{"formula": "PtPdGeSi", "sg": "Pmn21", "case": "(100) surface, 7.2 Å film", "xc": "optB86b-vdW", "electronic density of states near the Fermi level (within about 0.2 eV) [states/eV per atom]": 0.398}
{"formula": "(001)-oriented monoclinic Cr3Se4 surface", "sg": "C2/m, no. 12", "case": "5.7 Å thick layer", "xc": "PBE", "electronic density of states near the Fermi level (within about 0.2 eV) [states/eV per atom]": 0.896, "spin polarization around the Fermi energy [%]": 18.77, "largest local magnetic moment (spin contribution) [μ_B]": 2.286}
{"formula": "triclinic GaSiGe2", "sg": "P1, no. 1", "case": "neutral vacancy on the Ga sublattice (V_Ga) (next to 3 Ga, 4 Ge and 3 Si), supercell size: 32 atoms, reference: pure elements", "xc": "PET-OMat-S (machine-learned potential)", "remark": "doubtful: it relaxed to a cell whose proportions differ from the given one's by over 8%", "ΔEf [eV]": 0.47}
{"formula": "(001)-oriented monoclinic Al4GeO8 surface", "sg": "C2/m, no. 12", "case": "7.6 Å thick layer", "xc": "PBEsol", "electron affinity (EA) [eV]": 4.80}
{"formula": "monoclinic zirconium triselenide (ZrSe3)", "sg": "P21/m, no. 11", "case": "nanosheet, 2 ML", "xc": "r²SCAN+rVV10", "remark": "doubtful: the result may owe much to the strain of another method's geometry", "IP [eV]": 5.45}
{"formula": "(100)-oriented tetragonal Li2PbGeS4 surface", "sg": "I-42m, no. 121", "case": "13.0 Å thick layer", "xc": "r2SCAN", "IP [eV]": 6.49}
{"formula": "Li2VMoO4", "sg": "C2/m", "case": "(010) surface, 4.1 Å film", "xc": "PBEsol", "electron work function [eV]": 3.09}
{"formula": "tetragonal Ga4Sb2AsP", "sg": "P-42m, no. 111", "xc": "PBEsol", "B0 [GPa]": 62}
{"formula": "orthorhombic CdHgPI", "sg": "Pmm2, no. 25", "case": "neutral vacancy on the I sublattice (V_I), supercell size: 32 atoms, reference: pure elements", "xc": "LDA", "remark": "doubtful: it includes the strain energy of another functional's geometry", "ΔEf [eV]": 3.20}
{"formula": "orthorhombic CoNiCu", "sg": "Imm2, no. 44", "xc": "PET-OMat-S (machine-learned potential)", "Voigt–Reuss–Hill shear modulus [GPa]": 75.12, "modulus of elasticity (Hill average) [GPa]": 197.8, "Poisson's ratio from the Hill-averaged bulk and shear moduli": 0.316, "longitudinal wave speed cL in a polycrystal [km s⁻¹]": 5.571, "speed of sound (shear waves, polycrystal) [km s⁻¹]": 2.887, "Debye temperature from elastic constants [K]": 431.0}
{"formula": "monoclinic W2MoS3Se3", "sg": "Cm, no. 8", "xc": "PET-OMat-S+D3(BJ) (machine-learned potential)", "formation energy from the elements [eV atom⁻¹]": -0.78}
{"formula": "hexagonal indium monosulfide (InS)", "sg": "P63/mmc, no. 194", "case": "nanosheet, 2 ML", "xc": "PBE+D3(BJ)", "cleavage energy Ecl [J m-2]": 0.30}